Calculated properties

compound & space group & system & functional & remark & result \\
\hline
amorphous indium-gallium oxide (2:1 In:Ga) & - & In atom (bonded to 5 O at 2.05 to 2.21 Å), pristine, quenched model 7 & LAK on r²SCAN geometries & such values missed their lab check, which had only other elements; a learned potential made the glass & quadrupole coupling C_Q of ¹¹⁵In 178 MHz \\
reaction HI* → H* + I* on Rh(111) precovered with 1.9 (MeCp) per nm² & - & surface cell area 1.57 nm² & optB88-vdW//rev-vdW-DF2 & the same calculation in rev-vdW-DF2 missed its lab check on clean surfaces' barriers; any barrier to entering the layer is left out; the saddle is mainly another motion than the bond's breaking & energy of the transition state relative to the gas-phase reactant -0.62 eV \\
clean InN(0001)-2×2 with In adatoms & - & reaction GeH4(g) → GeH3* + H* (dissociative adsorption; GeH3 goes to the In rest atom and H to the In adatom) at an adatom and the nearest rest atom (bare In and bare In), 1.30 nm² cell & transition-state theory on HSE06-D3(BJ)//r²SCAN+rVV10 & r2SCAN+rVV10 missed its lab check on barriers; the path was followed in a higher electronic state & log10 of the rate of crossing the barrier in s⁻¹ (from the gas at 1 Torr, per free site, 400 °C) 3.0; log10 of the rate of crossing the barrier in s⁻¹ (from the gas at 1 Torr, per free site, 550 °C) 3.2; log10 of the rate of crossing the barrier in s⁻¹ (from the gas at 1 Torr, per free site, 700 °C) 3.4 \\
C-type yttria & - & Co_Y defect, most stable geometry for each charge state & DD-r²SCAN & its two charges lie on unlike sites or axes; not checked against measurements & transition level above valence band (-1/-2) 6.12 eV; pressure coefficient of the transition level's height above the valence band (-1/-2) 59 meV/GPa; pressure coefficient of the transition level's depth below the conduction band (-1/-2) -30 meV/GPa \\
gallium nitride & No. 186 & knocked-on gallium atom, wurtzite lattice, 4 N nearest neighbours, simulation cell of 192 atoms at 0 K, initial velocity at roughly 3° to [000-1] and 69° to the direction towards a bonded neighbour, along a line passing 0.2 Å from the N atom 3.2 Å in front & r²SCAN molecular dynamics & - & greatest kinetic energy of any other atom (after a recoil of 11.9 eV) 1.2 eV; greatest kinetic energy of any other atom (after a recoil of 14.3 eV) 1.6 eV; greatest kinetic energy of any other atom (after a recoil of 17.2 eV) 2.1 eV; greatest kinetic energy of any other atom (after a recoil of 20.6 eV) 3.0 eV; greatest kinetic energy of any other atom (after a recoil of 24.8 eV) 4.0 eV; greatest kinetic energy of any other atom (after a recoil of 29.7 eV) 5.4 eV \\
rhombohedral BTO & - & Ni_i defect & DD-RSH-CAM & a lower state may be missing; less sure for a partly filled d or f shell; this method missed its lab check & transition level above valence band (+4/+3) 0.39 eV; transition level below conduction band (+4/+3) 4.80 eV; transition level above valence band (+3/+2) 1.52 eV; transition level below conduction band (+3/+2) 3.67 eV; transition level above valence band (+2/+1) 3.33 eV; transition level below conduction band (+2/+1) 1.87 eV \\
a-In2O3 & - & In atom (bonded to 6 O; to 5 O without the defect; 3.13 Å from the defect) at two interstitial H from a split H2 (charge 0; as one H on metal and a hydroxyl; the metals nearest to either H are In at 1.9 Å, In at 2.1 Å, In at 2.6 Å, In at 2.6 Å and In at 3.1 Å) & r²SCAN & such values missed their lab check, which had only other elements; a learned potential made the glass; includes a lasting rearrangement of the glass & quadrupole coupling C_Q of ¹¹⁵In 254 MHz; field-gradient asymmetry η 0.77 \\
an Al vacancy near the interface of Si3N4 on the polar faces of Al0.25Ga0.75N & - & 3.9 Å into the Al0.25Ga0.75N from interface 2, the N face, (000-1), of Al0.25Ga0.75N against Si3N4, at a site bonded to 4 N & TASK & one site in one model; the same calculation in HSE06 missed its lab check & effective correlation energy U (charge 0) 0.49 eV \\
amorphous indium-gallium oxide (1:1 In:Ga) & - & O atom (bonded to 1 In and 2 Ga; 2.75 Å from the defect) at an O vacancy with one H 2.6 Å away (charge -1; as H on metal; the missing O was bonded to 2 In and 1 Ga; the metals nearest to the vacant site are Ga at 1.6 Å, In at 1.9 Å, In at 2.0 Å, Ga at 3.6 Å and In at 3.7 Å) & r²SCAN & not checked against measurements; a learned potential made the glass; metals trap two of the electrons, and in HSE06 such forms are almost never as stable as charge +1; without the cell's charged background, about 0.2 eV higher per unit of positive charge; with the core hole its sign may differ & initial-state O 1s binding-energy shift (relative to its element's mean in the defect-free film) 0.00 eV; initial-state O 1s binding-energy shift (relative to the same atom without the defect) -0.24 eV \\
reaction Cu(hfac)(cod)* → Cu(cyclo[CH2CH2CHCHCH2CHCHCH])(hfac)* + H* on Al-terminated θ-CuAl2(001) precovered with 1.6 hfac per nm² & - & 1.83 nm² cell, cod: 1,5-cyclooctadiene, hfac: hexafluoroacetylacetonate & RPBE//rev-vdW-DF2 & the barrier may be far too high, as the path may not begin at the reactant's lowest pose; the surface itself rearranges; the layer rearranges into a higher form than its reference, and a lower one may exist; the barrier may be too low, as DFT didn't follow the whole path; it binds differently on the clean surface & energy of the transition state less that on the clean surface, both relative to the gas 1.74 eV \\
Ta2Si & I4/mcm & free-standing 0.83 nm diameter [100] nanowire, 21 atoms per repeat, as Ta14Si7 & RPBE on rescaled r²SCAN geometries & this method missed its lab check on elements' work functions & work function 3.57 eV \\
Ge(110) with a monolayer of H (one on each outermost Ge atom) & - & etch step (*Ge)(*GeH)GeF2 + H2O(g) → (*GeH)GeF2(OH) + *GeH (H2O breaking the Ge-Ge back bond; once the site has reacted with 1 HF), 1.36 nm² surface cell & HSE06-D3(BJ)//r²SCAN+rVV10 & its k-points omit Γ, so the gap may be too wide; the saddle covers only part of the step & calculated gap of the thin slab with its surface states (at the transition state) 1.79 eV \\
the reaction AlCpI* → Al(Cp)* + I* on Al-terminated NiAl(100) & - & - & harmonic transition-state theory on rev-vdW-DF2 & this method missed its lab check on barriers; an adsorbate's ring lies on the surface, and has nearly left its metal & log10 of the forward rate constant in s⁻¹ (200 °C) 11.0; log10 of the forward rate constant in s⁻¹ (300 °C) 11.2; log10 of the forward rate constant in s⁻¹ (400 °C) 11.4; log10 of the backward rate constant in s⁻¹ (300 °C, per site at unit coverages) 8.9 \\
a-In–Ga–Zn–O with cation ratio In:Ga:Zn = 1:3:6 & - & Zn atom (bonded to 4 O; 3.49 Å from the defect) at an O vacancy (charge 0; the missing O was bonded to 1 Ga and 3 Zn; nearest metals Zn at 1.5 Å, Ga at 1.6 Å, Zn at 2.0 Å, Zn at 2.7 Å and Zn at 3.5 Å) & HSE06 on r²SCAN geometries & such values missed their lab check; a learned potential made the glass & quadrupole coupling C_Q of ⁶⁷Zn 24.7 MHz \\
silicon & - & Au_Si–Ge_Si center, charge 0, spin 3/2, about C3v symmetry, nucleus: Si with 4 Si at 2.36 Å, 5.94 Å from the atom with the most spin, mean of 6 alike & PBEsol on HSE06 geometries & the ground state is unsure & net spin on the atom (in its Voronoi cell) 0.034 electrons \\
clean InP(110) & - & O atom (bonded to H and C, and to In of the surface) of intact adsorbed iPrOH, θ = 0.68 nm⁻² & HSE06 ΔSCF on r²SCAN+rVV10 geometries & its lab check passed, but had no case like this & core-level O 1s binding energy (from the vacuum level of the adsorbate-free surface, calibrated to one measured line) 537.82 eV \\
rock salt ZnO with Ce on 4.17% of the cation sites and compensating vacancies on 4.17% of the cation sites & - & stress-free, one quasi-random Zn44Ce2O48 cell & HSE06 on r²SCAN+rVV10 geometries & this method missed its lab check & calculated band gap (counting any defect levels) 2.90 eV \\
an antiparallel bilayer of GaSe-type InS on SnSe2 in AbC AccA stacking & - & sites lettered from the bottom, anions in capitals, strained to a common lattice & HSE06 on r²SCAN+rVV10 geometries & not checked against measurements & valence band maximum relative to the vacuum above (at 0.25 of the way from Γ to M) -6.597 eV; share of the valence band maximum on layer 1 from the bottom 100 %; share of the valence band maximum on layer 2 from the bottom 0.00 %; conduction band minimum relative to the vacuum above (at M) -5.101 eV; share of the conduction band minimum on layer 1 from the bottom 97 %; share of the conduction band minimum on layer 2 from the bottom 3 % \\
gaseous Sn(SiH3)2 & - & name: bis(silyl)tin & binary-encounter-Bethe (BEB) theory on G0W0 levels//ωB97X-D3(BJ) & not checked against measurements & electron-impact ionization rate coefficient (Maxwellian electrons, kT = 2 eV) 1.1e-15 m³/s; electron-impact ionization rate coefficient (Maxwellian electrons, kT = 3 eV) 6.6e-15 m³/s; electron-impact ionization rate coefficient (Maxwellian electrons, kT = 5 eV) 3.4e-14 m³/s; electron-impact ionization rate coefficient (Maxwellian electrons, kT = 10 eV) 1.4e-13 m³/s \\
gaseous SnOCl2 & - & name: dichlorooxotin & binary-encounter-Bethe (BEB) theory on G0W0 levels//ωB97X-D3(BJ) & not checked against measurements & total electron-impact ionization cross section at 100 eV 11.4 Å²; total electron-impact ionization cross section at 200 eV 8.89 Å²; total electron-impact ionization cross section at 500 eV 5.15 Å²; total electron-impact ionization cross section at 1000 eV 3.10 Å² \\
ZrSi2 & Cmcm & rearranged defect that replaces one Zr with B & r²SCAN & - & distance from the B defect atom to the nearest Si site of the perfect lattice 0.31 Å \\
amorphous In-Ga-Zn oxide (In:Ga:Zn = 10:1:1) & - & O atom (bonded to 2 In and 1 Ga; 3.21 Å from the defect) at an O vacancy with one H 2.3 Å away (charge -1; as H on metal; the missing O was bonded to 3 In; the metals nearest to the vacant site are In at 1.5 Å, In at 1.9 Å, In at 2.3 Å, In at 3.1 Å and In at 3.5 Å) & r²SCAN & not checked against measurements; a learned potential made the glass; it may ionize in a larger cell; metals trap two of the electrons, and in HSE06 such forms are almost never as stable as charge +1; without the cell's charged background, about 0.2 eV higher per unit of positive charge; with the core hole its sign may differ & initial-state O 1s binding-energy shift (relative to its element's mean in the defect-free film) -0.15 eV; initial-state O 1s binding-energy shift (relative to the same atom without the defect) -0.30 eV \\
the gas-phase protolysis SiF4 + CH3C(O)OH → SiF3OC(CH3)(O) + HF & - & - & transition-state theory with Eckart tunneling on r²SCAN-D4//ωB97X-D3(BJ) & the same calculation in ωB97M-V missed its lab check on rates; part of the path wasn't followed, so the barrier may be higher & log10 of the rate constant in cm³ molecule⁻¹ s⁻¹ (100 °C, high-pressure limit) -18.6; log10 of the rate constant in cm³ molecule⁻¹ s⁻¹ (200 °C, high-pressure limit) -17.7; log10 of the rate constant in cm³ molecule⁻¹ s⁻¹ (300 °C, high-pressure limit) -17.0; log10 of the rate constant in cm³ molecule⁻¹ s⁻¹ (400 °C, high-pressure limit) -16.6 \\
rutile SnO2 & P42/mnm & Au on Sn's site, charge -1, spin 1, about D2h symmetry, nucleus: Au with 6 O at 2.13 to 2.16 Å, part of the defect and with the most spin & PBEsol on HSE06 geometries & transition-metal guests' couplings missed their lab check; the ground state is unsure; the orbital term is left out, and may be large & isotropic ¹⁹⁷Au hyperfine coupling a -87.6 MHz; axial ¹⁹⁷Au hyperfine coupling b (A∥ = a + 2b) -1.55 MHz \\
non-passivated (11-20) surface of 4H-SiC & - & surface C atom (bonded to C and 3 Si; 0.1 Å above the adsorbate-free surface's top heavy atom) beside adsorbed atomic O, θ = 0.93 nm⁻² & r²SCAN+rVV10 & a bond of the surface opens & bond length C-C 1.58 Å; shortest bond length C-Si 1.90 Å; longest bond length C-Si 1.94 Å \\
wet-etch step in which aqueous HF2⁻ breaks the Sc-O bond of the Sc2O3 cluster model ScCl2(H2O)-OSc(OH)2(H2O) & - & microsolvated by 3 extra waters, 1 mol/L etchant, metal binds the entering ligand first & ωB97M-V/SMD//B3LYP-D4 & this method missed its lab check; includes the metal's uptake of water; the metal may hold too few waters; forms with a further bridge, which can be much lower, were left out & electronic energy of the third intermediate relative to the separated reactants (with the bond whole and a new group other than water on the metal) -226.3 kJ/mol; electronic energy of the fourth transition state relative to the separated reactants (Sc-O breaks) -206.4 kJ/mol; electronic energy of the product complex relative to the separated reactants -225.0 kJ/mol \\
second transition state in the aqueous cleavage of the Si-O bond of Si(CH3)(OH)2-OSiH3 (a cluster model of a low-k organosilicate) by acid hydrolysis with H3O⁺ & - & 1 further explicit water, etchant at 1 mol/L, associative path; at this point: Si-O breaks and H transfer & ωB97M-V/SMD//B3LYP-D4 & - & Si-O Wiberg bond order (bond to the leaving group) 0.21; intrinsic atomic orbital charge on the central Si 1.82 e; intrinsic atomic orbital charge on the leaving O -0.84 e \\
F-terminated m-ZrO2(-111) (18.0 F nm⁻²) & - & reaction Zr* + 4 F* + CH3SH(g) → Zr vacancy + ZrF3(SCH3)(g) + HF(g) at a top Zr atom (originally bonded to 6 F; already out on the surface, 6.4 Å from its lattice site), for a reconstructed variant of the surface, lateral cell area 1.33 nm² & r²SCAN+rVV10 & this method missed its lab check on which materials etch; the surface has many rebuilt forms, and lower ones may exist; the surface is metastable, as it has a lower form & overall reaction energy per atom removed 3.46 eV \\
interstitial H in amorphous In-W-Zn oxide (In:W:Zn = 3:1:2) & - & - & HSE06 + transition-state theory with r²SCAN prefactors & a learned potential made the glass; the activation energy is too high, to judge by measurements on In-Ga-Zn oxides & standard deviation over samples of the activation energy of the defect's diffusivity (charge +1, 100 to 400 °C) 0.18 eV \\
pristine Cu(100) slab & - & band of the symmetric N-C stretch of CH3 bonded to N (one mode per cell) at the reacting site after the step SiMe3(NMe2) → SiMe3* + NMe2*, cell area 1.0 nm² & r²SCAN+rVV10 & such values missed their lab check in r2SCAN+rVV10; the product may have lower forms & harmonic wavenumber 922 cm-1; harmonic wavenumber with D in place of H 803 cm-1 \\
AB-type thermal ALD of Ir on the Ir(111) surface (A = Ir(hfac)(CO)2, B = HCHO) & - & doses: 10 Pa for 2 s then 100 Pa for 10 s, with 5 s purges, hfac: hexafluoroacetylacetonate & a mean-field microkinetic model on rev-vdW-DF2 (worse than guessing on published processes) & this model missed its lab check; the model has no sink for the precursor's carbon, so any that stays limits growth; self-limited growth, with solid C favoured & net Ir growth per cycle (400 °C) 0.18 atoms/nm² \\
aqueous cleavage of the Ge-Si bond of Ge(OH)2-Si on an edge of a ten-atom cage cut from silicon and capped with H, as on a (100) face, with Si elsewhere (a cluster model of SiGe) by F⁻ & - & plus 3 explicit H2O, etchant conc. 1 M, proceeding associatively & LC-ωPBE-D3(BJ)/SMD//B3LYP-D4 & this method missed its lab check; the change with temperature is unreliable; ωB97M-V's barriers for Ge and SiGe are far above those from measured etch rates & log10 of the Eyring rate per bond in s⁻¹ (80 °C, 1 mol/L of etchant) -9.2 \\